Calculated properties

formula, symmetry, system, theory, mean-field Curie temperature by linear response [K], Curie-Weiss temperature by linear response [K], magnon bandwidth by linear response [meV], spin-wave stiffness by linear response [meV Å²]
Heusler Co2MnSb, Fm-3m, transition: Curie, r2SCAN linear response, 1651, 1330, 777, 583